According to harmonic transition-state theory on optB88-vdW//rev-vdW-DF2, the reaction N2H4* → 2 NH2* on Ru(10-15) precovered with 2.2 tmm per nm² (1.35 nm² cell, tmm: trimethylenemethane) (remark: the same calculation in rev-vdW-DF2 missed its lab check on clean surfaces' barriers; the layer has a lower arrangement that the search missed; counts from the reactant's rearranged layer; the search may have missed a lower arrangement of the layer; any barrier to entering the layer is left out) has a base-10 logarithm of the reaction probability per incident gas molecule at 300 °C, if not blocked by the layer of 0.0.
At the harmonic transition-state theory on rev-vdW-DF2 level, the reaction Mo((CH3)3CN)2Cl2* → Mo((CH3)3CN)2Cl* + Cl* on Mo(110) precovered with 9.1 NH per nm² (simulation cell of 1.75 nm² in the surface plane) (remark: this method missed its lab check on clean surfaces' barriers; the layer has a lower arrangement that the search missed; the barrier may be far too high, as the path may not begin at the reactant's lowest pose; no saddle was found on the path; may be too fast, as any rise to the separated fragments isn't counted) shows a base-10 logarithm of the reaction probability per incident gas molecule at 300 °C, if not blocked by the layer of 0.0.